DFT results

Calculations on Pt3Ni2CuAl6 [Cmmm, no. 65] (-0.75% biaxial strain in the (001) plane) with DFT-PBEsol yield a mean density of states in a window of roughly ±0.4 eV centred on EF of 0.357 states/eV per atom, a strain-induced change in total energy of 0.420 meV per atom and a half-trace of the in-plane stress tensor (compression negative) of -0.446 GPa.
Calculations on 1T-TiS2 [P-3m1] (-1% uniaxial strain along [0001]) with MVS yield a calculated lowest direct band-gap energy E_dir of 0.688 eV.
With EAM (force field), we obtain for ZrPt5Ag2 [I4/mmm] (remark: without LO-TO splitting) an ω_max(Γ) of 203 cm^-1.
Calculations on V6ReMn [Cmmm] with PET-OMat-S (machine-learned potential) yield an incompressibility of 209 GPa.
Calculations on Ag5PdAl9 [R3, no. 146] (+2.4% biaxial strain in the (10-10) plane) with PET-OMat-S (machine-learned potential) yield a V/N of 18 A^3/atom.
With DFT-PBEsol, we obtain for Pt3Co5Pd2 [P3m1, no. 156] (on the lattice of Fe3Co5Pd2) a mean density of states in a window of roughly ±0.2 eV centred on EF of 0.910 states/eV per atom, a spin polarization around the Fermi energy of -56.97 % and a maximum site-projected spin moment of 1.911 Bohr magnetons.
With hybrid DFT (HSE06), we obtain for AgBGeO4 [I-4, no. 82] a threshold energy for strong absorption (10 per micrometer) of 6.173 eV, a reflectivity at 589 nm of 6.741 %, a refractive index at 589 nm of 1.701, an optical constant k at λ = 589 nm of 0.000, a refractive index at 193 nm of 1.936 and an optical constant k at λ = 193 nm of 0.174.
With DFT (LDA), we obtain for Sc4CGa2 [I4/mmm] (on the lattice of Y4CGa2) a calculated band-gap energy of 0.0 eV.
Calculations on Pb4MgSe2Te3 [I4mm, no. 107] with DFT-PBEsol yield a harmonic mean of the directional hole effective masses of 0.184 m0, a Hill-averaged shear modulus GH of 23.00 GPa, an E_Hill of 59.14 GPa, a c11 of 81.64 GPa and a c12 of 47.70 GPa.
Calculations on HgSe2 [Fm-3m, no. 225] with DFT (r2SCAN) yield a V/N of 26 A^3/atom.
Calculations on Hg3GeS2Se2 [Cmmm, no. 65] (on the lattice of Pb3GeS2Se2) with DFT (r2SCAN) yield a mean nearest-neighbor separation of 2.882 Å and an average distance from the Hg site to its 6 nearest neighbors of 3.015 Å.
Calculations on NaAg2GaCl6 [R3, no. 146] (on the lattice of NaAg2InCl6) with DFT-PBEsol yield an incompressibility of 26 GPa.
Calculations on Hf2VSe6 [C2/m, no. 12] with TASK yield a net magnetic moment μ of 0.1 μ_B/atom.
With Stillinger-Weber (force field), we obtain for Hg4SSeTe2 [I-4, no. 82] (+2.4% biaxial strain in the (100) plane) a V/N of 30 A^3/atom.
With r²SCAN+SOC, we obtain for YFe2Sn2 [I4/mmm, no. 139] a mean density of states in a window of roughly ±0.2 eV centred on EF of 0.404 states/eV per atom, a maximum site-projected spin moment of 2.915 Bohr magnetons and a maximum on-site orbital magnetic moment (absolute value) of 0.072 Bohr magnetons.
With DFT (LDA), we obtain for TiPdGe [P-62m, no. 189] a mean density of states in a window of roughly ±0.2 eV centred on EF of 0.561 states/eV per atom.
With DFT (r2SCAN), we obtain for Cd3Hg2Zn3S8 [P3m1, no. 156] a length of lattice vector a of 4.018 Å, a unit-cell edge length c of 26.69 Å, a ρ of 5.301 g cm⁻³, a mean nearest-neighbor separation of 2.436 Å, a shortest center-to-vertex distance in the Zn coordination polyhedron of 2.320 Å and a longest Zn–X distance (X = first-shell neighbor) of 2.423 Å.
Calculations on ZrNbCAs [P63mc] with PET-MAD-S 1.6 (machine-learned potential) yield a V/N of 15 A^3/atom.
With OFR2, we obtain for Ag3InSnBi [R3, no. 146] (remark: doubtful) a mean density of states in a window of roughly ±0.2 eV centred on EF of 0.305 states/eV per atom.
Calculations on Mg2Ge2P3As [Pm, no. 6] with hybrid DFT (HSE06) yield a ΔEf of -0.3 eV/atom.
Calculations on Y4Al5Zn [Amm2, no. 38] (-0.5% uniaxial strain along [100]) with DFT (r2SCAN) yield a longest Al–X distance (X = first-shell neighbor) of 2.644 Å and an average lateral strain of 0.170 %.
With EAM (force field), we obtain for FeCo4Cu3 [Pmmm, no. 47] (remark: without LO-TO splitting) an ω_max(Γ) of 301 cm^-1.
Calculations on Ti2CrN3 [I4/mmm, no. 139] with DFT-PBEsol yield an orbital contribution to the magnetic moment of the most magnetic element of -0.037 Bohr magnetons, a ν_VRH of 0.247, a longitudinal wave speed cL in a polycrystal of 9.483 km s⁻¹, a transverse acoustic velocity vT in polycrystalline form of 5.494 km s⁻¹ and a Debye temperature from elastic wave velocities of 871.4 K.
With hybrid DFT (HSE06), we obtain for MgHg2S3 [Cc, no. 9] a V/N of 25 A^3/atom.